reduced-density amorphous InGaZnO4 (ρ = 5.24 g cm⁻³), O atom (bonded to 4 In; 2.92 Å from the defect) at an O vacancy holding two H (charge +2; as one H on metal and a hydroxyl; the missing O was bonded to 2 In and 1 Ga; nearest metals Ga at 1.8 Å, In at 2.3 Å, In at 2.4 Å, Ga at 3.2 Å and In at 3.4 Å); HSE06 on r2SCAN geometries (remark: such values missed their lab check; a learned potential made the glass); C_Q (e²qQ/h) of ¹⁷O 3.62 MHz
amorphous indium zinc oxide with an atomic In:Zn ratio of 1:1, O atom (of a hydroxyl; neighbours In at 2.27 Å (which has 6 O), In at 2.31 Å (5 O), In at 2.41 Å (5 O); H at 0.979 Å; 0.98 Å from the defect) at interstitial H (charge -1; as a hydroxyl; nearest metals In at 2.6 Å, In at 2.7 Å, In at 2.7 Å, Zn at 2.9 Å and Zn at 3.1 Å); r2SCAN (remark: such values missed their lab check; a learned potential made the glass; metals trap two of the electrons, and in HSE06 such forms are almost never as stable as charge +1; includes a lasting rearrangement of the glass); C_Q (e²qQ/h) of ¹⁷O -5.46 MHz; electric field gradient asymmetry parameter 0.48
amorphous In-Ga-Zn-O (In:Ga:Zn = 10:1:1), O atom (bonded to 4 In; 3.51 Å from the defect) at interstitial H (charge +1; as a hydroxyl; nearest metals Zn at 2.2 Å, In at 2.5 Å, In at 2.6 Å, In at 2.7 Å and In at 2.9 Å); r2SCAN (remark: such values missed their lab check; a learned potential made the glass); C_Q (e²qQ/h) of ¹⁷O 0.97 MHz; electric field gradient asymmetry parameter 0.72
amorphous In-Ga-Zn-O (In:Ga:Zn = 3:1:1), O atom (bonded to 1 In, 1 Ga and 2 Zn; 2.85 Å from the defect) at an O vacancy (charge 0; the missing O was bonded to 3 In and 1 Ga; nearest metals Ga at 1.6 Å, In at 1.8 Å, In at 2.4 Å, In at 2.7 Å and In at 3.4 Å); HSE06 on r2SCAN geometries (remark: such values missed their lab check; a learned potential made the glass); C_Q (e²qQ/h) of ¹⁷O -2.54 MHz
amorphous In-Ga-Zn-O (In:Ga:Zn = 4:1:1), O atom (bonded to 4 In; 3.01 Å from the defect) at an O vacancy holding one H (charge +1; as H on metal; the missing O was bonded to 3 In and 1 Ga; nearest metals In at 2.1 Å, Ga at 2.2 Å, In at 2.3 Å, In at 2.7 Å and Zn at 3.0 Å); LAK on r2SCAN geometries (remark: such values missed their lab check; a learned potential made the glass); C_Q (e²qQ/h) of ¹⁷O 2.83 MHz
amorphous gallium zinc oxide with an atomic Ga:Zn ratio of 1:2, O atom (bonded to 1 Ga and 2 Zn; to 1 Ga and 3 Zn without the defect; 3.08 Å from the defect) at an O vacancy (charge +2; the missing O was bonded to 2 Ga and 2 Zn; nearest metals Ga at 2.1 Å, Zn at 2.4 Å, Zn at 2.8 Å, Ga at 3.0 Å and Zn at 3.4 Å); HSE06 on r2SCAN geometries (remark: such values missed their lab check; a learned potential made the glass; includes a lasting rearrangement of the glass); C_Q (e²qQ/h) of ¹⁷O 2.99 MHz
amorphous In-Ga-Zn oxide (In:Ga:Zn = 1:1:2), O atom (bonded to 3 In and 1 Zn; 3.59 Å from the defect) at interstitial H (charge +1; as a hydroxyl; nearest metals Ga at 2.3 Å, Zn at 2.4 Å, Ga at 2.7 Å, Zn at 2.9 Å and Ga at 3.6 Å); r2SCAN (remark: such values missed their lab check; a learned potential made the glass); C_Q (e²qQ/h) of ¹⁷O 3.09 MHz; electric field gradient asymmetry parameter 0.72
amorphous In2O3, O atom (bonded to 3 In; 1.84 Å from the defect) at interstitial H (charge +1; as a hydroxyl; nearest metals In at 2.7 Å, In at 2.7 Å, In at 2.8 Å, In at 3.1 Å and In at 3.3 Å); HSE06 on r2SCAN geometries (remark: such values missed their lab check; a learned potential made the glass; includes a lasting rearrangement of the glass); C_Q (e²qQ/h) of ¹⁷O -4.24 MHz
amorphous In-Ga-Zn-O (In:Ga:Zn = 1:3:2), O atom (bonded to 1 Ga and 3 Zn; to 1 Ga and 2 Zn without the defect; 3.81 Å from the defect) at an O vacancy holding one H (charge +1; as H on metal; the missing O was bonded to 1 Ga and 3 Zn; nearest metals Ga at 1.7 Å, Zn at 2.1 Å, Zn at 2.1 Å, Zn at 2.3 Å and Ga at 3.0 Å); r2SCAN (remark: such values missed their lab check; a learned potential made the glass); C_Q (e²qQ/h) of ¹⁷O -3.68 MHz; electric field gradient asymmetry parameter 0.80
amorphous In-Ga-Zn-O (In:Ga:Zn = 2:2:1), O atom (bonded to 1 In and 2 Ga at 1.79 to 2.20 Å), non-defective cell, melt-quench realization 1; LAK on r2SCAN geometries (remark: such values missed their lab check; a learned potential made the glass); C_Q (e²qQ/h) of ¹⁷O 4.59 MHz
amorphous In-Ga-Zn oxide (In:Ga:Zn = 5:1:6), O atom (bonded to 2 In and 1 Zn; 3.73 Å from the defect) at interstitial H (charge -1; as a hydroxyl; nearest metals In at 2.5 Å, In at 2.6 Å, Zn at 2.6 Å, Zn at 2.7 Å and In at 2.9 Å); HSE06 on r2SCAN geometries (remark: such values missed their lab check; a learned potential made the glass; it may ionize in a larger cell; metals trap two of the electrons, and in HSE06 such forms are almost never as stable as charge +1; includes a lasting rearrangement of the glass); C_Q (e²qQ/h) of ¹⁷O 3.61 MHz
amorphous In-Ga-Zn-O (In:Ga:Zn = 1:3:6), O atom (bonded to 1 Ga and 3 Zn; 3.92 Å from the defect) at interstitial H (charge +1; as a hydroxyl; nearest metals Ga at 2.4 Å, Zn at 2.4 Å, Ga at 2.6 Å, In at 2.9 Å and Ga at 3.1 Å); r2SCAN (remark: such values missed their lab check; a learned potential made the glass); C_Q (e²qQ/h) of ¹⁷O 2.93 MHz; electric field gradient asymmetry parameter 0.85